At the EAM (force field) level, Al2W5 (R-3m, No. 166) shows a volume of 16 Å3/atom.

At the DFT-r2SCAN level, the (110) surface of CoNiZn2 (Fm-3m) (4.0 Å film) shows a net magnetic moment μ of 0.4 μB/atom.

At the CHGNet 0.3.0 (machine-learned potential) level, SnGe2SeTe2 (Cm, No. 8) (remark: doubtful: it relaxed to a cell whose proportions differ from the given one's by over 8%) shows a volume of 28 Å3/atom.

At the DFT-r2SCAN level, a B3N2As(100) slab (I-4m2, No. 119) (7.1 Å thick layer) (remark: doubtful) shows a work function of 4.0 eV.

According to DFT-HSE06, LaPtAuSi2 (P4/nmm, No. 129) (remark: doubtful: it includes the strain energy of another functional's geometry) has an E_form of -1.0 eV atom⁻¹.

At the HISS level, a Mg2Zn3Ga4(110) slab (Fmmm, No. 69) (6.6 Å thick layer) (remark: doubtful: the cells may differ in a second way, such as a distortion that only some of them made, so their differences needn't come from the stated change) shows a density of states N(E) averaged over approximately EF ± 0.2 eV of 0.253 states/eV per atom.

According to DFT-r2SCAN, palladium replacing copper in chalcopyrite CuBSe2 (dopant: Pd, 10%) has a calculated largest gap near EF of 1.242 eV and a calculated E_LUMO − E_HOMO of 0.134 eV.

At the DFT-PBEsol level, LaPt4Zn2Al (R-3m, No. 166) shows an E_form of -0.8 eV atom⁻¹.

At the PET-OMat-S (machine-learned potential) level, a Hf2FeCu(110) slab (Fm-3m, No. 225) (6.7 Å thick layer) shows a surface energy σ of 1.7 J m-2.

According to DFT-r2SCAN, Mg2InY3Zn3 (Amm2) has a density of states N(E) averaged over approximately EF ± 0.4 eV of 0.578 states/eV per atom and an energy of mixing ΔE_mix (reference states: MgYZn and InYZn, both in space group P-62m) of -27.45 meV/atom.

At the DFT-HSE06 level, hafnium replacing scandium (6-fold site) in Sc2Ir (Fd-3m, No. 227) (1 of 16 replaced) shows a density of states N(E) averaged over approximately EF ± 0.4 eV of 0.639 states/eV per atom.

According to MEAM (force field), CoCu (P4/nmm, No. 129) has a lowest Γ-point phonon frequency excluding acoustic modes (imaginary reported as negative) of 131.6 cm-1.

According to HSE06+D3, a two-dimensional crystal of Bi2Sb4SeTe8 (Cm, No. 8) (1L) has a calculated bandgap of 1.1 eV.

According to DFT-PBEsol, a FrGaP(100) slab (Immm, No. 71) (5.8 Å thick layer) has a work function of 2.8 eV.

According to DFT-r2SCAN, a (001) film of Fe4Zn3 (about 10 Å thick ({100} on the underlying cubic axes), with Ag for the outermost Zn) has a calculated bandgap of 0.0 eV.

At the vdW-DF3-opt1 level, Sr4Cu3Ga (Pmm2, No. 25) shows a density of states N(E) averaged over approximately EF ± 0.4 eV of 0.677 states/eV per atom.

According to DFT-r2SCAN, nitrogen replacing oxygen (site 2 of 3) in Pd4AgO8 (C2/m, No. 12) (1 of 16 replaced) has a density of states N(E) averaged over approximately EF ± 0.4 eV of 0.385 states/eV per atom.

According to DFT-r2SCAN, HgSiS (Pmn21) has a volume of 24 Å3/atom.

At the TM level, nitrogen replacing carbon in Ti3PtC2 (P6_3/mmc, No. 194) (1 of 16 replaced) shows a density of states N(E) averaged over approximately EF ± 0.4 eV of 0.544 states/eV per atom.

At the DFT-HSE06 level, the (100) surface of NaLiSeO4 (I-4) (10.5 Å film) shows an IP of 8.7 eV.

According to DFT-PBEsol, nitrogen replacing oxygen in Pb2OClI (C2/m, No. 12) (1 of 6 replaced) has a substitution energy of 4.6 eV.

At the SevenNet-l3i5 (machine-learned potential) level, bismuth replacing tin in Ag2MnSnS4 (I-4, No. 82) (1 of 4 replaced) shows a substitution energy of 0.7 eV.

At the DFT-r2SCAN level, a neutral zinc antisite on the phosphorus site (5-fold site) in Ca2Ir4ZnP3 (P-4m2, No. 115) (supercell size: 30 atoms) shows a density of states N(E) averaged over approximately EF ± 0.4 eV of 0.339 states/eV per atom.

At the r2SCAN+D3(BJ)-ATM level, the (0001) surface of MoZn3 (P63/mmc) (15.5 Å film) shows a surface energy σ of 2.1 J m-2.

According to MACE-MPA-0 (machine-learned potential), Y2PdGa (Fm-3m) has an E_form of -0.7 eV atom⁻¹.

According to DFT-PBEsol, indium replacing cadmium (next to 3 S and 1 Te) in Cd3S2Te (Cm, No. 8) (1 of 15 replaced) has a calculated largest gap near EF of 0.334 eV and a calculated E_LUMO − E_HOMO of 0.000 eV.

According to HSEsol, CaMg3Zn (P2_1/m, No. 11) has a calculated bandgap of 0.0 eV.

According to RS-DDH, YAgW2O8 (C2/m, No. 12) has a calculated largest gap near EF of 5.069 eV and a calculated E_LUMO − E_HOMO of 5.069 eV.

At the DFT-r2SCAN level, palladium replacing platinum in Nb7Pt (R-3m, No. 166) (1 of 4 replaced) shows a density of states N(E) averaged over approximately EF ± 0.4 eV of 0.801 states/eV per atom.

According to PET-MAD-S 1.6 (machine-learned potential), a Ra2TeH2(101) slab (I4/mmm, No. 139) (12.7 Å thick layer) has a surface energy σ of 0.5 J m-2.

At the vdW-DF2 level, Sn2PtSe6 (P-31m, No. 162) (remark: doubtful: it includes the strain energy of another functional's geometry) shows an E_form of -0.2 eV atom⁻¹.

According to DFT-PBEsol, Ti3Ru4Al (Pmmm) has a θD^el of 499.9 K.